DFT-PBEsol predicts that the Co1 Te1 Y3 (110) surface (P21/m) (thickness t = 6.9 Å) has a mean density of states in a window of roughly ±0.2 eV centred on E_F of 1.107 states/eV per atom.
r2SCAN+SOC predicts that the (001) surface of YAu2 (I4/mmm) (8.9 Å film) has a mean density of states in a window of roughly ±0.2 eV centred on E_F of 0.719 states/eV per atom.
DFT-HSE06 gives the Sc3 Se2 Si1 (010) surface (C2/c) (thickness t = 17.2 Å) a mean density of states in a window of roughly ±0.2 eV centred on E_F of 0.313 states/eV per atom.
DFT-PBEsol predicts that Ba2Sr6Ca (C2/m) has a mean density of states in a window of roughly ±0.2 eV centred on E_F of 1.348 states/eV per atom, a shear modulus (VRH average) of 5.72 GPa, a VRH-averaged elastic modulus E of 14.82 GPa, a VRH Poisson's ratio of 0.296, a polycrystalline longitudinal elastic wave velocity v_l of 2.577 km s⁻¹ and a S-wave velocity of the polycrystalline material of 1.387 km s⁻¹.
r2SCAN+SOC gives the Cu1 Ga1 Ir1 Zn1 (100) surface (I-4m2) (thickness t = 9.5 Å) a mean density of states in a window of roughly ±0.2 eV centred on E_F of 0.332 states/eV per atom.
DFT-HSE06 predicts that a (100)-oriented film of Pd2 Sn1 Ti1 (film thickness ca. 8 Å, Miller indices {110} referred to the underlying tetragonal lattice) has a mean density of states in a window of roughly ±0.2 eV centred on E_F of 0.720 states/eV per atom.
MS0 predicts that the Lu1 Pb2 (100) surface (I4/mmm) (thickness t = 11.5 Å) has a mean density of states in a window of roughly ±0.2 eV centred on E_F of 0.841 states/eV per atom.
DFT-PBEsol predicts that Ag2 Cu5 (R-3m) has a mean density of states in a window of roughly ±0.2 eV centred on E_F of 0.289 states/eV per atom.
vdW-DF3-opt2 predicts that the La1 Rh9 Sc2 (100) surface (C2/m) (thickness t = 12.6 Å) has a mean density of states in a window of roughly ±0.2 eV centred on E_F of 1.020 states/eV per atom.
r2SCAN+SOC gives the (010) surface of Ca2YAu2AgIn3 (Amm2) (6.8 Å film) a mean density of states in a window of roughly ±0.2 eV centred on E_F of 0.710 states/eV per atom.
DFT-r2SCAN gives PdGeBi (C2/m) a mean density of states in a window of roughly ±0.2 eV centred on E_F of 0.341 states/eV per atom.
v2-sregTM predicts that the Ir1 Mn3 (111) surface (Pm-3m) (thickness t = 4.1 Å) has a mean density of states in a window of roughly ±0.2 eV centred on E_F of 1.074 states/eV per atom.